First-principles data

GGA-PBEsol run on Cd4ZnHg3Se4Te4 (space group Cm, no. 8) finished: E_mix (ref. CdZnSeTe and CdHgSeTe, both R3m) = -2.737 meV/atom